Computed values

According to transition-state theory on HSE06-D3(BJ)//r2SCAN+rVV10 with a CCSD(T) cluster correction, the etch step (*O)2SiF2 + CH3F(g) → (*O)SiF3 + *OCH3 (CH3F breaking the Si-O back bond; once the site has reacted with 1 HF) on non-crystalline SiO2 bearing 4.1 fluorine atoms per nm² (attack on the 1.60 Å bond of the Si with pre-reaction bonds to F (1.56, 1.57 Å) and O (1.60, 1.60 Å), in a cell of 1.45 nm²) (remark: r2SCAN+rVV10 missed its lab check on barriers; one patch of a glass that a learned potential made; one site of one small amorphous model; the surface is metastable, as it has a lower form) has a common logarithm of the rate in s⁻¹ per empty site for crossing the barrier from the gas at 1 Torr and 25 °C of -38.9, a common logarithm of the rate in s⁻¹ per empty site for crossing the barrier from the gas at 1 Torr and 250 °C of -21.5, a common logarithm of the rate in s⁻¹ per empty site for crossing the barrier from the gas at 1 Torr and 600 °C of -12.0, a decadic logarithm of the barrier-crossing rate constant in s⁻¹ from the adsorbed state at 25 °C of -32.5, a decadic logarithm of the barrier-crossing rate constant in s⁻¹ from the adsorbed state at 250 °C of -13.5 and a decadic logarithm of the barrier-crossing rate constant in s⁻¹ from the adsorbed state at 600 °C of -3.4.